Simulation summary

PBEsol predicts that WSiC2 in P63mc (-4.5% uniaxial strain along [0001], other dimensions held) has a density of states within about 0.2 eV of the Fermi level of 0.466 states/eV per atom.
PBEsol gives NaBi in P4/mmm (at 0.5 GPa) a density of states within about 0.2 eV of the Fermi level of 0.353 states/eV per atom and a mean Fermi velocity of 10.76 10⁵ m/s.
PBEsol predicts that ordered W0.6Mo0.4 in No. 12 (+1.6% (001) biaxial strain, out-of-plane dimension fixed) has a density of states within about 0.2 eV of the Fermi level of 0.534 states/eV per atom, an energy relative to the unstrained cell of 16.68 meV/atom and a mean in-plane stress, positive in tension of 10.52 GPa.
r²SCAN predicts that ZrMoN2 in No. 164 has a density of states within about 0.2 eV of the Fermi level of 0.307 states/eV per atom and a mean Fermi velocity of 3.588 10⁵ m/s.
PBEsol gives RuCrN2 in No. 156 a density of states within about 0.2 eV of the Fermi level of 0.445 states/eV per atom, a spin polarisation near the Fermi level of -11.47 % and a largest spin moment on one atom of 1.542 μB.
PBEsol predicts that FeSi (iron monosilicide) in No. 221 (remark: doubtful) has a density of states within about 0.2 eV of the Fermi level of 0.250 states/eV per atom and a mean Fermi velocity of 2.065 10⁵ m/s.
PBE gives TaW6Mo in P2/m a density of states within about 0.2 eV of the Fermi level of 0.425 states/eV per atom.
PBE gives TlSe-type InTlTe2 in No. 140 (remark: doubtful) a density of states within about 0.2 eV of the Fermi level of 0.325 states/eV per atom.
r2SCAN+D3(BJ) gives Na5SbF2 in P4/mmm (at 12 GPa) a density of states within about 0.2 eV of the Fermi level of 0.246 states/eV per atom.
PBE gives KWN2F in No. 123 (constrained to the RbWN2F lattice) a density of states within about 0.2 eV of the Fermi level of 0.353 states/eV per atom.
PBE predicts that Mg3Cu2O5 in Immm has a density of states within about 0.2 eV of the Fermi level of 0.531 states/eV per atom, a spin polarisation near the Fermi level of -87.27 % and a largest spin moment on one atom of 0.614 μB.
PBEsol gives BaLaCo2O6 in No. 123 (spin-unpolarized) a density of states within about 0.2 eV of the Fermi level of 1.061 states/eV per atom.
PBEsol gives NiCu5 in No. 12 (biaxially strained by -0.75% in the (001) plane) a density of states within about 0.2 eV of the Fermi level of 0.411 states/eV per atom, an energy relative to the unstrained cell of 1.536 meV/atom and a mean in-plane stress, positive in tension of -2.713 GPa.
rev-vdW-DF2 gives Cu2SSe in P4mm a density of states within about 0.2 eV of the Fermi level of 0.742 states/eV per atom, a mean Fermi velocity of 4.003 10⁵ m/s, a shear modulus (Hill average) of 13.16 GPa, a Young's modulus (Hill average) of 35.33 GPa, an elastic constant C11 of 78.97 GPa and an elastic constant C12 of 27.01 GPa.
PBEsol gives Rh2P in Fm-3m a density of states within about 0.2 eV of the Fermi level of 0.310 states/eV per atom, a mean Fermi velocity of 8.773 10⁵ m/s, a shear modulus (Hill average) of 96.30 GPa, a Young's modulus (Hill average) of 256.6 GPa, an elastic constant C11 of 525.0 GPa and an elastic constant C12 of 120.7 GPa.
PBE predicts that D022 titanium trialuminide has a density of states within about 0.2 eV of the Fermi level of 0.443 states/eV per atom, a mean Fermi velocity of 4.574 10⁵ m/s, a Drude plasma energy (mean over directions) of 4.224 eV, a Drude plasma energy (in the basal plane) of 4.333 eV, a Drude plasma energy (along c) of 3.998 eV and a resistivity times mean free path, ρλ (mean over directions) of 14.40 10⁻¹⁶ Ω m².